First-principles data

B3LYP-D4/C-PCM with no outer waters run on [Pb(C6H5N3)(H2O)4]2+ in water, roughly square pyramidal, singlet, ligand bound by 1 ring N, protonated at ring N; ligand, in any protonation state: benzotriazole finished: bond length d(Pb–N) to the ligand's ring donor atom = 2.617 Å, minimum Pb–O(H2O) bond distance = 2.500 Å, Pb–H2O bond length (max) = 2.662 Å